Relaxed structures from a DFT study of the surface groups on θ-TaN(0001), with a full layer of NH in the places of the next N

They can include metastable forms, forms that only their symmetry keeps from distorting, and reference structures, such as a clean host or a free molecule. Many lattices were held, and may come from another functional. Learned potentials proposed many of the starting structures, and made any amorphous part.

A slab (12 H, 48 N and 48 Ta atoms), relaxed in r2SCAN+rVV10 with the first 36 atoms held:
108
Lattice="10.1499 0 0 -5.0749 8.79 0 0 0 21" pbc="T T F"
Ta 0 0 4.75
Ta 5.075 0 4.75
Ta 2.537 1.465 4.75
Ta 7.612 1.465 4.75
Ta 0 2.93 4.75
Ta 5.075 2.93 4.75
Ta -2.537 4.395 4.75
Ta 2.537 4.395 4.75
Ta 0 5.86 4.75
Ta 5.075 5.86 4.75
Ta -2.537 7.325 4.75
Ta 2.537 7.325 4.75
N 3.383 0 6.19
N 8.458 0 6.19
N 0.846 1.465 6.19
N 5.921 1.465 6.19
N -1.692 2.93 6.19
N 3.383 2.93 6.19
N 0.846 4.395 6.19
N 5.921 4.395 6.19
N -1.692 5.86 6.19
N 3.383 5.86 6.19
N -4.229 7.325 6.19
N 0.846 7.325 6.19
Ta 0 0 7.63
Ta 5.075 0 7.63
Ta 2.537 1.465 7.63
Ta 7.612 1.465 7.63
Ta 0 2.93 7.63
Ta 5.075 2.93 7.63
Ta -2.537 4.395 7.63
Ta 2.537 4.395 7.63
Ta 0 5.86 7.63
Ta 5.075 5.86 7.63
Ta -2.537 7.325 7.63
Ta 2.537 7.325 7.63
N 3.383 -0.001 9.064
N 8.458 -0.001 9.064
N 0.845 1.464 9.064
N 5.92 1.464 9.064
N -1.692 2.929 9.064
N 3.383 2.929 9.064
N 0.845 4.394 9.064
N 5.92 4.394 9.064
N -1.692 5.859 9.064
N 3.383 5.859 9.064
N -4.229 7.324 9.064
N 0.845 7.324 9.064
Ta 2.537 1.463 10.522
Ta 7.611 1.463 10.522
Ta -0.001 2.928 10.522
Ta 5.074 2.928 10.522
Ta 2.537 4.393 10.522
Ta 7.611 4.393 10.522
Ta -0.001 5.858 10.522
Ta 5.074 5.858 10.522
Ta -2.538 7.323 10.522
Ta 2.537 7.323 10.522
Ta -0.001 8.788 10.522
Ta 5.074 8.788 10.522
N 0.845 1.464 11.928
N 5.92 1.464 11.928
N 3.383 2.929 11.928
N 8.457 2.929 11.928
N 0.845 4.394 11.928
N 5.92 4.394 11.928
N -1.692 5.859 11.928
N 3.383 5.859 11.928
N 0.845 7.324 11.928
N 5.92 7.324 11.928
N -1.692 8.789 11.928
N 3.383 8.789 11.928
Ta 2.536 1.463 13.391
Ta 7.611 1.463 13.391
Ta -0.001 2.928 13.391
Ta 5.074 2.928 13.391
Ta 2.536 4.393 13.391
Ta 7.611 4.393 13.391
Ta -0.001 5.858 13.391
Ta 5.074 5.858 13.391
Ta -2.539 7.323 13.391
Ta 2.536 7.323 13.391
Ta -0.001 8.788 13.391
Ta 5.074 8.788 13.391
N 3.384 0.001 14.626
N 8.459 0.001 14.626
N 0.846 1.466 14.626
N 5.921 1.466 14.626
N -1.691 2.931 14.626
N 3.384 2.931 14.626
N 0.846 4.396 14.626
N 5.921 4.396 14.626
N -1.691 5.861 14.626
N 3.384 5.861 14.626
N -4.229 7.326 14.626
N 0.846 7.326 14.626
H 3.386 0.004 15.639
H 8.46 0.004 15.639
H 0.849 1.47 15.639
H 5.923 1.47 15.639
H -1.689 2.934 15.639
H 3.386 2.934 15.639
H 0.848 4.399 15.639
H 5.923 4.399 15.639
H -1.689 5.864 15.639
H 3.386 5.864 15.639
H -4.226 7.329 15.639
H 0.848 7.329 15.639

A slab (12 H, 48 N and 48 Ta atoms), relaxed in rev-vdW-DF2 with the first 36 atoms held:
108
Lattice="10.1499 0 0 -5.0749 8.79 0 0 0 21" pbc="T T F"
Ta 0 0 4.75
Ta 5.075 0 4.75
Ta 2.537 1.465 4.75
Ta 7.612 1.465 4.75
Ta 0 2.93 4.75
Ta 5.075 2.93 4.75
Ta -2.537 4.395 4.75
Ta 2.537 4.395 4.75
Ta 0 5.86 4.75
Ta 5.075 5.86 4.75
Ta -2.537 7.325 4.75
Ta 2.537 7.325 4.75
N 3.383 0 6.19
N 8.458 0 6.19
N 0.846 1.465 6.19
N 5.921 1.465 6.19
N -1.692 2.93 6.19
N 3.383 2.93 6.19
N 0.846 4.395 6.19
N 5.921 4.395 6.19
N -1.692 5.86 6.19
N 3.383 5.86 6.19
N -4.229 7.325 6.19
N 0.846 7.325 6.19
Ta 0 0 7.63
Ta 5.075 0 7.63
Ta 2.537 1.465 7.63
Ta 7.612 1.465 7.63
Ta 0 2.93 7.63
Ta 5.075 2.93 7.63
Ta -2.537 4.395 7.63
Ta 2.537 4.395 7.63
Ta 0 5.86 7.63
Ta 5.075 5.86 7.63
Ta -2.537 7.325 7.63
Ta 2.537 7.325 7.63
N 3.383 0 9.069
N 8.458 0 9.069
N 0.846 1.465 9.069
N 5.921 1.465 9.069
N -1.692 2.93 9.069
N 3.383 2.93 9.069
N 0.846 4.395 9.069
N 5.921 4.395 9.069
N -1.692 5.86 9.069
N 3.383 5.86 9.069
N -4.229 7.325 9.069
N 0.846 7.325 9.069
Ta 0 -0.001 10.532
Ta 5.074 -0.001 10.532
Ta 2.537 1.464 10.532
Ta 7.612 1.464 10.532
Ta 0 2.929 10.532
Ta 5.074 2.929 10.532
Ta -2.538 4.394 10.532
Ta 2.537 4.394 10.532
Ta 0 5.859 10.532
Ta 5.074 5.859 10.532
Ta -2.538 7.324 10.532
Ta 2.537 7.324 10.532
N 3.383 0 11.943
N 8.458 0 11.943
N 0.846 1.465 11.943
N 5.921 1.465 11.943
N -1.692 2.93 11.943
N 3.383 2.93 11.943
N 0.846 4.395 11.943
N 5.921 4.395 11.943
N -1.692 5.86 11.943
N 3.383 5.86 11.943
N -4.229 7.325 11.943
N 0.846 7.325 11.943
Ta 2.537 1.464 13.411
Ta 7.612 1.464 13.411
Ta -0.001 2.929 13.411
Ta 5.074 2.929 13.411
Ta 2.537 4.394 13.411
Ta 7.612 4.394 13.411
Ta -0.001 5.859 13.411
Ta 5.074 5.859 13.411
Ta -2.538 7.324 13.411
Ta 2.537 7.324 13.411
Ta 0 8.789 13.411
Ta 5.074 8.789 13.411
N 3.384 0.001 14.655
N 8.459 0.001 14.655
N 0.847 1.466 14.655
N 5.921 1.466 14.655
N -1.691 2.931 14.655
N 3.384 2.931 14.655
N 0.847 4.396 14.655
N 5.921 4.396 14.655
N -1.691 5.861 14.655
N 3.384 5.861 14.655
N -4.228 7.326 14.655
N 0.847 7.326 14.655
H 3.386 0.005 15.678
H 8.461 0.005 15.678
H 0.849 1.47 15.678
H 5.923 1.47 15.678
H -1.689 2.935 15.678
H 3.386 2.934 15.678
H 0.848 4.4 15.678
H 5.924 4.4 15.678
H -1.689 5.865 15.678
H 3.386 5.864 15.678
H -4.226 7.33 15.678
H 0.848 7.33 15.678

A slab (12 H, 48 N and 48 Ta atoms), relaxed in PBEsol with the first 36 atoms held:
108
Lattice="10.1499 0 0 -5.0749 8.79 0 0 0 21" pbc="T T F"
Ta 0 0 4.75
Ta 5.075 0 4.75
Ta 2.537 1.465 4.75
Ta 7.612 1.465 4.75
Ta 0 2.93 4.75
Ta 5.075 2.93 4.75
Ta -2.537 4.395 4.75
Ta 2.537 4.395 4.75
Ta 0 5.86 4.75
Ta 5.075 5.86 4.75
Ta -2.537 7.325 4.75
Ta 2.537 7.325 4.75
N 3.383 0 6.19
N 8.458 0 6.19
N 0.846 1.465 6.19
N 5.921 1.465 6.19
N -1.692 2.93 6.19
N 3.383 2.93 6.19
N 0.846 4.395 6.19
N 5.921 4.395 6.19
N -1.692 5.86 6.19
N 3.383 5.86 6.19
N -4.229 7.325 6.19
N 0.846 7.325 6.19
Ta 0 0 7.63
Ta 5.075 0 7.63
Ta 2.537 1.465 7.63
Ta 7.612 1.465 7.63
Ta 0 2.93 7.63
Ta 5.075 2.93 7.63
Ta -2.537 4.395 7.63
Ta 2.537 4.395 7.63
Ta 0 5.86 7.63
Ta 5.075 5.86 7.63
Ta -2.537 7.325 7.63
Ta 2.537 7.325 7.63
N 3.383 0 9.059
N 8.458 0 9.059
N 0.846 1.465 9.059
N 5.921 1.465 9.059
N -1.692 2.93 9.059
N 3.383 2.93 9.059
N 0.846 4.395 9.059
N 5.921 4.395 9.059
N -1.692 5.86 9.059
N 3.383 5.86 9.059
N -4.229 7.325 9.059
N 0.846 7.325 9.059
Ta 2.537 1.464 10.51
Ta 7.612 1.464 10.51
Ta -0.001 2.929 10.51
Ta 5.074 2.929 10.51
Ta 2.537 4.394 10.51
Ta 7.612 4.394 10.51
Ta -0.001 5.859 10.51
Ta 5.074 5.859 10.51
Ta -2.538 7.324 10.51
Ta 2.537 7.324 10.51
Ta -0.001 8.789 10.51
Ta 5.074 8.789 10.51
N 3.383 0 11.91
N 8.458 0 11.91
N 0.846 1.465 11.91
N 5.921 1.465 11.91
N -1.692 2.93 11.91
N 3.383 2.93 11.91
N 0.846 4.395 11.91
N 5.921 4.395 11.91
N -1.692 5.86 11.91
N 3.383 5.86 11.91
N -4.229 7.325 11.91
N 0.846 7.325 11.91
Ta 2.537 1.464 13.367
Ta 7.612 1.464 13.367
Ta -0.001 2.929 13.367
Ta 5.074 2.929 13.367
Ta 2.537 4.394 13.367
Ta 7.612 4.394 13.367
Ta -0.001 5.859 13.367
Ta 5.074 5.859 13.367
Ta -2.538 7.324 13.367
Ta 2.537 7.324 13.367
Ta -0.001 8.789 13.367
Ta 5.074 8.789 13.367
N 3.384 0.001 14.6
N 8.459 0.001 14.6
N 0.847 1.466 14.6
N 5.921 1.466 14.6
N -1.691 2.931 14.6
N 3.384 2.931 14.6
N 0.847 4.396 14.6
N 5.922 4.396 14.6
N -1.691 5.861 14.6
N 3.384 5.861 14.6
N -4.228 7.326 14.6
N 0.846 7.326 14.6
H 3.386 0.004 15.621
H 8.461 0.005 15.621
H 0.849 1.47 15.621
H 5.923 1.47 15.621
H -1.689 2.935 15.621
H 3.386 2.934 15.621
H 0.848 4.399 15.621
H 5.924 4.399 15.621
H -1.689 5.864 15.621
H 3.386 5.864 15.621
H -4.226 7.33 15.621
H 0.848 7.329 15.621
